oxygen vacancy in amorphous In2O3 (180-atom model no. 5) was studied in HSE06 + transition-state theory with r²SCAN prefactors (remark: a learned potential made the glass; not checked against measurements), where its log10 of the defect diffusion coefficient in cm²/s for charge state +2 at 100 °C equals -17.0, its log10 of the defect diffusion coefficient in cm²/s for charge state +2 at 200 °C equals -13.8, its log10 of the defect diffusion coefficient in cm²/s for charge state +2 at 300 °C equals -11.7 and its log10 of the defect diffusion coefficient in cm²/s for charge state +2 at 400 °C equals -10.2.
an O vacancy in amorphous InGaZnO4 of low density (5.24 g/cm³) (168-atom sample no. 4) was studied in r²SCAN + transition-state theory (remark: a learned potential made the glass; not checked against measurements), where its log₁₀ D_eff (cm² s⁻¹) at 100 °C, accounting for trapping in charge state 0, with the Fermi level at the conduction-band minimum equals -23.5, its log₁₀ D_eff (cm² s⁻¹) at 200 °C, accounting for trapping in charge state 0, with the Fermi level at the conduction-band minimum equals -19.2, its log₁₀ D_eff (cm² s⁻¹) at 300 °C, accounting for trapping in charge state 0, with the Fermi level at the conduction-band minimum equals -16.4 and its log₁₀ D_eff (cm² s⁻¹) at 400 °C, accounting for trapping in charge state 0, with the Fermi level at the conduction-band minimum equals -14.5.
interstitial H in amorphous Ga-Zn oxide (Ga:Zn = 1:2) (156-atom sample no. 4) was studied in r²SCAN + transition-state theory (remark: a learned potential made the glass; the activation energy is too high, to judge by measurements), where its log₁₀ D_eff (cm² s⁻¹) at 100 °C, accounting for trapping in charge state -1, with the Fermi level at the conduction-band minimum equals -18.2, its log₁₀ D_eff (cm² s⁻¹) at 200 °C, accounting for trapping in charge state -1, with the Fermi level at the conduction-band minimum equals -14.6, its log₁₀ D_eff (cm² s⁻¹) at 300 °C, accounting for trapping in charge state -1, with the Fermi level at the conduction-band minimum equals -12.3 and its log₁₀ D_eff (cm² s⁻¹) at 400 °C, accounting for trapping in charge state -1, with the Fermi level at the conduction-band minimum equals -10.6.
Within DD-PBE0 + transition-state theory with r²SCAN prefactors, oxygen vacancy in amorphous indium–zinc oxide (In:Zn atomic ratio 2:1) (168-atom model no. 7) (remark: a learned potential made the glass; not checked against measurements; corrected for the glass's own relaxation) is found to have a log10 of the defect diffusion coefficient in cm²/s for charge state +2 at 100 °C of -17.8, a log10 of the defect diffusion coefficient in cm²/s for charge state +2 at 200 °C of -14.5, a log10 of the defect diffusion coefficient in cm²/s for charge state +2 at 300 °C of -12.3 and a log10 of the defect diffusion coefficient in cm²/s for charge state +2 at 400 °C of -10.7.
Within DD-PBE0 + transition-state theory with r²SCAN prefactors, O-site vacancy in amorphous quaternary In–Ga–Zn–O, In:Ga:Zn = 5:1:6 (162-atom model no. 1) (remark: a learned potential made the glass; not checked against measurements; the highest saddle's energy is only estimated) is found to have a log10 of the defect diffusion coefficient in cm²/s for charge state +2 at 100 °C of -17.3, a log10 of the defect diffusion coefficient in cm²/s for charge state +2 at 200 °C of -13.9, a log10 of the defect diffusion coefficient in cm²/s for charge state +2 at 300 °C of -11.7 and a log10 of the defect diffusion coefficient in cm²/s for charge state +2 at 400 °C of -10.3.
Within HISS + transition-state theory with r²SCAN prefactors, an O vacancy in amorphous In-Ga oxide (In:Ga = 1:2) (180-atom sample no. 3) (remark: a learned potential made the glass; not checked against measurements; the highest saddle's energy is only estimated) is found to have a log₁₀ D_eff (cm² s⁻¹) at 100 °C, accounting for trapping in charge state 0, with the Fermi level at the conduction-band minimum of -20.6, a log₁₀ D_eff (cm² s⁻¹) at 200 °C, accounting for trapping in charge state 0, with the Fermi level at the conduction-band minimum of -16.4, a log₁₀ D_eff (cm² s⁻¹) at 300 °C, accounting for trapping in charge state 0, with the Fermi level at the conduction-band minimum of -13.6 and a log₁₀ D_eff (cm² s⁻¹) at 400 °C, accounting for trapping in charge state 0, with the Fermi level at the conduction-band minimum of -11.6.
Within r²SCAN + transition-state theory, H interstitial in amorphous In-Ga-Zn-O (In:Ga:Zn = 2:1:1) (171-atom model no. 6) (remark: a learned potential made the glass; the activation energy is too high, to judge by measurements) is found to have a log10 of the defect diffusion coefficient in cm²/s for charge state +1 at 100 °C of -18.3, a log10 of the defect diffusion coefficient in cm²/s for charge state +1 at 200 °C of -14.8, a log10 of the defect diffusion coefficient in cm²/s for charge state +1 at 300 °C of -12.6 and a log10 of the defect diffusion coefficient in cm²/s for charge state +1 at 400 °C of -11.0.
Within HSE06 + transition-state theory with r²SCAN prefactors, O-site vacancy in amorphous quaternary In–Ga–Zn–O, In:Ga:Zn = 1:2:1 (mean value over samples) (remark: a learned potential made the glass; not checked against measurements) is found to have a log₁₀ D_eff (cm² s⁻¹) at 100 °C, accounting for trapping in charge state 0, with the Fermi level at the conduction-band minimum of -23.2, a log₁₀ D_eff (cm² s⁻¹) at 200 °C, accounting for trapping in charge state 0, with the Fermi level at the conduction-band minimum of -18.5, a log₁₀ D_eff (cm² s⁻¹) at 300 °C, accounting for trapping in charge state 0, with the Fermi level at the conduction-band minimum of -15.6 and a log₁₀ D_eff (cm² s⁻¹) at 400 °C, accounting for trapping in charge state 0, with the Fermi level at the conduction-band minimum of -13.5.
Within DD-PBE0 + transition-state theory with r²SCAN prefactors, H interstitial in amorphous In-Ga-Zn-O (In:Ga:Zn = 2:2:1) (168-atom model no. 6) (remark: a learned potential made the glass; the activation energy is too high, to judge by measurements; corrected for the glass's own relaxation) is found to have a log10 of the defect diffusion coefficient in cm²/s for charge state +1 at 100 °C of -18.4, a log10 of the defect diffusion coefficient in cm²/s for charge state +1 at 200 °C of -14.8, a log10 of the defect diffusion coefficient in cm²/s for charge state +1 at 300 °C of -12.5 and a log10 of the defect diffusion coefficient in cm²/s for charge state +1 at 400 °C of -10.8.
Within DD-PBE0 + transition-state theory with r²SCAN prefactors, an O vacancy in amorphous In-Ga-Zn oxide (In:Ga:Zn = 2:3:1) (174-atom sample no. 4) (remark: a learned potential made the glass; not checked against measurements; corrected for the glass's own relaxation) is found to have a log₁₀ D_eff (cm² s⁻¹) at 100 °C, accounting for trapping in charge state 0, with the Fermi level at the conduction-band minimum of -26.0, a log₁₀ D_eff (cm² s⁻¹) at 200 °C, accounting for trapping in charge state 0, with the Fermi level at the conduction-band minimum of -20.5, a log₁₀ D_eff (cm² s⁻¹) at 300 °C, accounting for trapping in charge state 0, with the Fermi level at the conduction-band minimum of -16.9 and a log₁₀ D_eff (cm² s⁻¹) at 400 °C, accounting for trapping in charge state 0, with the Fermi level at the conduction-band minimum of -14.3.
interstitial H in amorphous In-Ga-Zn oxide (In:Ga:Zn = 3:2:1) (174-atom sample no. 1) was studied in HSE06 + transition-state theory with r²SCAN prefactors (remark: a learned potential made the glass; the activation energy is too high, to judge by measurements), where its log10 of the defect diffusion coefficient in cm²/s for charge state +1 at 100 °C equals -18.0, its log10 of the defect diffusion coefficient in cm²/s for charge state +1 at 200 °C equals -14.5, its log10 of the defect diffusion coefficient in cm²/s for charge state +1 at 300 °C equals -12.2 and its log10 of the defect diffusion coefficient in cm²/s for charge state +1 at 400 °C equals -10.6.
Within HSE06 (relaxed in HSE06) + transition-state theory with r²SCAN prefactors, oxygen vacancy in amorphous Ga2O3 (180-atom model no. 6) (remark: a learned potential made the glass; not checked against measurements; corrected for the glass's own relaxation) is found to have a log₁₀ D_eff (cm² s⁻¹) at 100 °C, accounting for trapping in charge state 0, with the Fermi level at the conduction-band minimum of -30.6, a log₁₀ D_eff (cm² s⁻¹) at 200 °C, accounting for trapping in charge state 0, with the Fermi level at the conduction-band minimum of -24.3, a log₁₀ D_eff (cm² s⁻¹) at 300 °C, accounting for trapping in charge state 0, with the Fermi level at the conduction-band minimum of -20.2 and a log₁₀ D_eff (cm² s⁻¹) at 400 °C, accounting for trapping in charge state 0, with the Fermi level at the conduction-band minimum of -17.3.